{"compound": "NiTeO₃F", "space_group": "P2₁/c, no. 14", "method": "PBE+U", "volume [Å³ per atom]": 12.2}
{"compound": "HfMgSb₂", "space_group": "R3̄m, no. 166", "method": "LDA", "formation energy [eV per atom]": -0.36}